Simulation summary

crystal  space group  method  remark  result
mercury zinc arsenide HgZn$_{4}$As$_{3}$  R-3m, No. 166  PET-OMAD-S (machine-learned potential)  -  Hill shear modulus 16.48 GPa; Young's modulus (Voigt–Reuss–Hill average) 44.99 GPa; elastic stiffness coefficient c$_{11}$ 88.60 GPa; elastic stiffness coefficient c$_{12}$ 52.72 GPa; elastic stiffness coefficient c$_{13}$ 37.49 GPa; elastic stiffness coefficient c$_{33}$ 73.02 GPa
CsClF  I4/mmm, No. 139  BEEF-vdW  -  Hill shear modulus 6.22 GPa; Young's modulus (Voigt–Reuss–Hill average) 16.49 GPa; elastic stiffness coefficient c$_{11}$ 23.44 GPa; elastic stiffness coefficient c$_{12}$ 11.37 GPa; elastic stiffness coefficient c$_{13}$ 9.17 GPa
yttrium titanium phosphide Y$_{4}$TiP$_{5}$  I4/m, No. 87  PET-OMat-S (machine-learned potential)  -  Hill shear modulus 57.77 GPa; Young's modulus (Voigt–Reuss–Hill average) 142.9 GPa; elastic stiffness coefficient c$_{11}$ 198.6 GPa; elastic stiffness coefficient c$_{12}$ 46.11 GPa; elastic stiffness coefficient c$_{13}$ 28.39 GPa; elastic stiffness coefficient c$_{33}$ 211.6 GPa
rock salt scandium phosphide  -  MACE-MPA-0 (machine-learned potential)  -  Hill shear modulus 73.77 GPa; Young's modulus (Voigt–Reuss–Hill average) 178.2 GPa; elastic stiffness coefficient c$_{11}$ 239.6 GPa; elastic stiffness coefficient c$_{12}$ 32.59 GPa; elastic stiffness coefficient c$_{44}$ 58.65 GPa; ν$_{VRH}$ 0.208
magnesium metagermanate  R32, No. 155  GGA-PBEsol  -  Hill shear modulus 102.2 GPa; Young's modulus (Voigt–Reuss–Hill average) 258.5 GPa; elastic stiffness coefficient c$_{11}$ 319.5 GPa; elastic stiffness coefficient c$_{12}$ 128.9 GPa; elastic stiffness coefficient c$_{13}$ 100.0 GPa
calcium lanthanum oxide CaLa$_{2}$O$_{4}$  Fd-3m, No. 227  GGA-PBEsol  -  Hill shear modulus 35.87 GPa; Young's modulus (Voigt–Reuss–Hill average) 95.79 GPa; elastic stiffness coefficient c$_{11}$ 137.4 GPa; elastic stiffness coefficient c$_{12}$ 76.71 GPa; elastic stiffness coefficient c$_{44}$ 40.11 GPa
neptunium trifluoride  P6$_{3}$/m, No. 176  PET-OMat-S+D3(BJ) (machine-learned potential)  -  Hill shear modulus 18.27 GPa; Young's modulus (Voigt–Reuss–Hill average) 48.76 GPa; elastic stiffness coefficient c$_{11}$ 58.01 GPa; elastic stiffness coefficient c$_{12}$ 42.80 GPa; elastic stiffness coefficient c$_{13}$ 31.41 GPa; elastic stiffness coefficient c$_{33}$ 129.7 GPa
Np$_{2}$Pt$_{2}$Tl intermetallic  P4/mbm, No. 127  MACE-MPA-0 (machine-learned potential)  not the ground state  Hill shear modulus 31.53 GPa; Young's modulus (Voigt–Reuss–Hill average) 85.93 GPa; elastic stiffness coefficient c$_{11}$ 140.9 GPa; elastic stiffness coefficient c$_{12}$ 85.69 GPa; elastic stiffness coefficient c$_{13}$ 88.47 GPa; elastic stiffness coefficient c$_{33}$ 133.1 GPa